DFT results

crystal & symmetry & case & method & remark & result \\
\hline
Ag2GeTe2Se & Cmc21 & - & QSGW & - & theoretical bandgap energy 0.84 eV \\
VNiAl & Cmcm & - & r2SCAN & - & total magnetic moment per atom 0.00 μB per atom \\
TiP2S6 & Fdd2 & - & r2SCAN+rVV10 & - & total magnetic moment per atom 0.00 μB per atom \\
CsAuI2Br & I4/mmm & - & HSE06 & - & theoretical bandgap energy 0.76 eV \\
TiNb3 & P4/mmm & - & r2SCAN & - & average volume per atom 17.8 Å3/atom \\
PdSnSe2 & Pmn21 & - & r2SCAN & - & bulk modulus B 77 GPa \\
AgCd2AlSe4 & I-42m & - & r2SCAN+rVV10 & - & bulk modulus B 57 GPa \\
BiAsO4 & I41/a & - & a search for surface states (r2SCAN) & may differ on a face or cut of like energy & theoretical extension of empty surface states into the gap from the conduction band edge 0.00 eV; theoretical intrusion of filled surface bands into the bulk gap 0.00 eV; theoretical energy range of the band gap covered by surface states 0.00 eV \\
ZnAl4S7 & Pmn21 & (010) surface & r2SCAN+rVV10 & - & surface energy γ 0.47 J/m2 \\
La2ZrO5 & Pnma & - & r2SCAN+rVV10 & - & average volume per atom 15.5 Å3/atom \\
Sr3SeO6 & R-3 & - & r2SCAN & - & theoretical density 5.25 g/cc; formation energy ΔEcp relative to the most competing phases 30 meV atom⁻¹; cohesive energy 4.78 eV/atom \\
PbY4Ti3O14 & R-3m & (10-11)-oriented surface & r2SCAN & - & surface energy γ 1.16 J/m2 \\
ZnIn2SnSb4 & I-42m & (213) surface & r2SCAN+rVV10 & may be polar & surface energy γ 0.71 J/m2 \\
Ti2FePd9 & P4/mmm & - & r2SCAN & - & theoretical density 10.48 g/cc; formation energy ΔEcp relative to the most competing phases -1 meV atom⁻¹; cohesive energy 4.75 eV/atom; DOS at the Fermi level 0.26 per eV per atom \\
RhSbAs & P21/c & - & HSE06 with spin-orbit coupling where it matters, at 300 K & - & hole density-of-states effective mass (HSE06) 1.13 m0 \\
Ba2Sb3 & P21/c & - & r2SCAN+rVV10 & - & ΔEf -1.06 eV/atom \\
PbSn3O5 & P21 & (10-1)-oriented surface & r2SCAN & perhaps lowered by a distortion & surface energy γ 0.17 J/m2 \\
Zr3GaC2 & P63/mmc & - & r2SCAN & - & ΔEf -0.92 eV/atom \\
Mn2VGa & Fm-3m & (110) surface & r2SCAN & - & r2SCAN molecular adsorption energy of NH3 -1.01 eV \\
Ruddlesden-Popper Sr3Fe2O7 & - & - & r2SCAN+U & - & elastic shear modulus 81 GPa; elastic modulus 203 GPa \\
C40 NbSi2 & - & nickel in an interstitial position & r2SCAN & - & Ni binding energy (one added atom) -0.77 eV; partial atomic volume of a single added Ni atom 14.8 Å³; change in total magnetic moment of the cell on adding one Ni atom 0.00 μB \\
Mg7ZnSb8F40 & P1 & - & r2SCAN & - & ΔEf -2.96 eV/atom \\
Ti5Fe3 & Im-3m & - & r2SCAN & - & ΔEf -0.09 eV/atom \\
Ba4Zr3TiO12 & P4/mmm & - & r2SCAN+rVV10 & - & theoretical density 6.19 g/cc; formation energy ΔEcp relative to the most competing phases 12 meV atom⁻¹; cohesive energy 6.91 eV/atom \\